Simulation summary

formula  case  functional  remark  energy cost of releasing the etch product from the surface into the gas phase [eV]
5-fold site on the GaF₃(011̄2) surface  reaction Ga(dmae)3* → Ga vacancy + Ga(dmae)3(g) (dmae = 2-dimethylaminoethoxide) at a top Ga atom (originally bonded to 5 F), periodic surface cell, 2.01 nm² in area  rev-vdW-DF2//r2SCAN+rVV10  not checked against measurements; a state may be metastable  5.49
fluorinated (1̄11) facet of m-HfO₂ carrying 18.3 F per square nanometre  reaction Hf(acac)* + 3 F* → Hf vacancy + HfF3(acac)(g) at a top Hf atom (originally bonded to 6 F; already out on the surface, 6.3 Å from its lattice site), for a reconstructed variant of the surface, lateral cell area 1.31 nm²  ωB97M-V//r2SCAN+rVV10  not checked against measurements; the surface has many rebuilt forms, and lower ones may exist; the surface is metastable, as it has a lower form  3.29
six-coordinate site of α-AlF₃(011̄2)  reaction Al(CH3CN)* + 3 F* → Al vacancy + AlF3(CH3CN)(g) at a top Al atom (originally bonded to 6 F), periodic surface cell, 1.92 nm² in area  ωB97M-V//r2SCAN+rVV10  not checked against measurements; a state may be metastable  5.71
SrF₂ (111) surface  reaction SrI* + F* → Sr vacancy + SrFI(g) at a top Sr atom (originally bonded to 7 F), periodic surface cell, 1.29 nm² in area  HSE06-D3(BJ)//r2SCAN+rVV10  not checked against measurements  6.60
bare bixbyite Y2O3(111)  reaction YCl3(py)* + 3 H* (on O) → Y vacancy holding 3 H + YCl3(py)(g) (py = pyridine) at a top Y atom (originally bonded to 5 O), 1.94 nm² cell  ωB97M-V//r2SCAN+rVV10  not checked against measurements; a state may be metastable  7.00
(101̄4) surface of NiCl₂ with one extra NiCl₂ unit  reaction Ni(NMe3)* + 2 Cl* → NiCl2(NMe3)(g) at the added Ni atom (originally bonded to 4 Cl), periodic surface cell, 1.44 nm² in area  r2SCAN+rVV10  not checked against measurements  2.07
LaF₃ (0001) surface  reaction La(tfac)* + 2 F* → La vacancy + LaF2(tfac)(g) (tfac = trifluoroacetylacetonate) at a top La atom (originally bonded to 9 F), periodic surface cell, 1.33 nm² in area  rev-vdW-DF2//r2SCAN+rVV10  not checked against measurements  5.04
β-ZrF₄(100) surface  reaction Zr(OH)4* → Zr vacancy + Zr(OH)4(g) at a top Zr atom (originally bonded to 6 F), periodic surface cell, 1.54 nm² in area  r2SCAN+rVV10  not checked against measurements  4.37
CuCl (110) surface  reaction Cu(OiPr)* → Cu vacancy + Cu(OiPr)(g) at a top Cu atom (originally bonded to 3 Cl), periodic surface cell, 1.60 nm² in area  rev-vdW-DF2//r2SCAN+rVV10  not checked against measurements; the whole slab distorted, so it may not be the real surface  3.04
HfF₄ in the amorphous phase  reaction Hf(NMe2)3* + F* → Hf vacancy + HfF(NMe2)3(g) at a top Hf atom (originally bonded to 6 F), periodic surface cell, 1.39 nm² in area  r2SCAN+rVV10  not checked against measurements; a state may be metastable; one site of one small amorphous model  3.43
SnF4(001)  reaction Sn(HCOO)4* → Sn vacancy + Sn(HCOO)4(g) at a top Sn atom (originally bonded to 6 F), 1.65 nm² cell  rev-vdW-DF2//r2SCAN+rVV10  not checked against measurements; a state may be metastable  3.00
5-fold site on the FeF₃(011̄2) surface  reaction FeCl2* + F* → Fe vacancy + FeFCl2(g) at a top Fe atom (originally bonded to 5 F), periodic surface cell, 1.33 nm² in area  rev-vdW-DF2//r2SCAN+rVV10  not checked against measurements; a state may be metastable  3.05
amorphous ZrF4  reaction ZrH* + 3 F* → Zr vacancy + ZrHF3(g) at a top Zr atom (originally bonded to 6 F), 1.39 nm² cell  r2SCAN+rVV10  not checked against measurements; one site of one small amorphous model  3.15
rutile SnO₂(110) fluorinated to a coverage of 9.3 F atoms/nm²  reaction SnI* + 3 F* → Sn vacancy + SnF3I(g) at a top Sn atom (originally bonded to 5 O and 1 F), periodic surface cell, 1.29 nm² in area  HSE06-D3(BJ)//r2SCAN+rVV10  not checked against measurements; sensitive to the slab's thickness  5.59
clean rutile GeO₂(110) surface  reaction Ge(acac)4* + 4 H* (on O) → Ge vacancy holding 4 H + Ge(acac)4(g) at a top Ge atom (originally bonded to 5 O), periodic surface cell, 1.43 nm² in area  r2SCAN+rVV10  not checked against measurements; crowded by its periodic images; sensitive to the slab's thickness  3.39
clean NiO(100) slab  reaction NiCl2(PMe3)2* + 2 H* (on O) → Ni vacancy holding 2 H + NiCl2(PMe3)2(g) at a top Ni atom (originally bonded to 5 O), periodic surface cell, 1.38 nm² in area  r2SCAN+rVV10  not checked against measurements; another spin state is close in energy  2.34
clean rutile TiO₂(110) surface  reaction Ti(OiPr)4* + 4 H* (on O) → Ti vacancy holding 4 H + Ti(OiPr)4(g) at a top Ti atom (originally bonded to 5 O), periodic surface cell, 1.15 nm² in area  RPBE//r2SCAN+rVV10  not checked against measurements; a state may be metastable; crowded by its periodic images; sensitive to the slab's thickness  -0.69
fluorine-passivated β-Ga₂O₃(010) with 11.6 fluorine atoms per nm²  reaction Ga(dmae)3* → Ga vacancy + Ga(dmae)3(g) (dmae = 2-dimethylaminoethoxide) at a top Ga atom (originally bonded to 3 F and 2 O), periodic surface cell, 1.37 nm² in area  ωB97M-V//r2SCAN+rVV10  not checked against measurements; a state may be metastable; crowded by its periodic images; the surface is metastable, as it has a lower form  7.00
adsorbate-free hexagonal La₂O₃(0001) surface  reaction LaCl3(NH3)* + 3 H* (on O) → La vacancy holding 3 H + LaCl3(NH3)(g) at a top La atom (originally bonded to 6 O), periodic surface cell, 1.20 nm² in area  r2SCAN+rVV10  not checked against measurements; a state may be metastable; the last uptake includes an O atom's return to its site  4.77
AgCl (100) surface  reaction Ag(OCH3)* → Ag vacancy + Ag(OCH3)(g) at a top Ag atom (originally bonded to 4 Cl), periodic surface cell, 1.81 nm² in area  ωB97M-V//r2SCAN+rVV10  not checked against measurements; the whole slab distorted, so it may not be the real surface  3.22
fluorinated α-Al₂O₃(0001) with 10.2 F/nm²  reaction Al(dmae)* + 2 F* → Al vacancy + AlF2(dmae)(g) (dmae = 2-dimethylaminoethoxide) at a top Al atom (originally bonded to 3 F and 3 O), for a reconstructed variant of the surface, lateral cell area 1.37 nm²  r2SCAN+rVV10  not checked against measurements; the surface has many rebuilt forms, and lower ones may exist  6.14
CoF₂ (110) surface  reaction Co(acac)* + F* → Co vacancy + CoF(acac)(g) at a top Co atom (originally bonded to 5 F), periodic surface cell, 1.25 nm² in area  r2SCAN+rVV10  not checked against measurements  4.27
5-fold site on the ScF₃(100) surface  reaction Sc(THF)2* + 3 F* → Sc vacancy + ScF3(THF)2(g) at a top Sc atom (originally bonded to 5 F), periodic surface cell, 1.62 nm² in area  HSE06-D3(BJ)//r2SCAN+rVV10  not checked against measurements; a state may be metastable; includes a rearrangement of the surface; the vacancy's form may be peculiar to r2SCAN+rVV10  5.03
CdF2(111)  reaction Cd(TMEDA)* + 2 F* → Cd vacancy + CdF2(TMEDA)(g) (TMEDA = tetramethylethylenediamine) at a top Cd atom (originally bonded to 7 F), 1.50 nm² cell  r2SCAN+rVV10  not checked against measurements  4.70